Calculated properties

Formula & Case & Method & Remark & ¹⁷O quadrupole coupling constant (C_Q) [MHz] \\
\hline
amorphous InGaZnO4 quenched at 3 K/ps & O atom (bonded to 2 In, 1 Ga and 1 Zn; 2.71 Å from the defect) at interstitial H (charge -1; as H on metal; nearest metals Zn at 1.6 Å, Zn at 1.9 Å, In at 2.5 Å, Zn at 2.7 Å and In at 2.8 Å) & HSE06 on r²SCAN geometries & such values missed their lab check; a learned potential made the glass; usually not the lowest form at this charge; includes a lasting rearrangement of the glass; the sign means little, as η is near 1 & -2.52 \\